First-principles data

NH4At (Imm2), +2% biaxial (001) strain at constant perpendicular cell length; PBEsol0; calculated energy band gap: 4.40 eV
CsScTe2 (Ama2); SOGGA; calculated energy band gap: 1.38 eV
ScYPt2 (P4/mmm); HSE06; calculated energy band gap: 0.00 eV
CoNiAgIr (Pmm2); MS-B86bl; calculated energy band gap: 0.00 eV
Ag3Ga (Pm-3m), +1.6% biaxial (111) strain at constant perpendicular cell length; PBEsol; calculated energy band gap: 0.00 eV
LuAl (Pm-3m), -0.8% axial strain in the [001] direction; HSE06; calculated energy band gap: 0.00 eV
PtSnSeS2 (C2/m), -2.25% biaxial strain in the (010) plane; HISS; calculated energy band gap: 2.37 eV
Ga6Se5S (P3m1), at 6 GPa; HSE06+D3(BJ); calculated energy band gap: 1.33 eV
Nb4Rh4Sn3Sb (P-43m), (111) biaxial strain, ε = +1%; HSE06; calculated energy band gap: 0.00 eV
Li2MgHgF6 (R3); QSGW; calculated energy band gap: 8.28 eV
CuAgIn2S2Se2 (P1); GW (G0W0 from r²SCAN); calculated energy band gap: 0.48 eV
Hg3STe2 (Imm2); PBEsol+D3(BJ); calculated energy band gap: 0.00 eV
Cu3InAl2 (P4/mmm); HSE12s; calculated energy band gap: 0.00 eV
WVN2 (P-6); rev-vdW-DF2; calculated energy band gap: 0.00 eV
SrYAl3Ga (R3m); r²SCAN+D3(BJ); calculated energy band gap: 0.00 eV
BaAg2GaS4 (I-42m); HISS; calculated energy band gap: 0.00 eV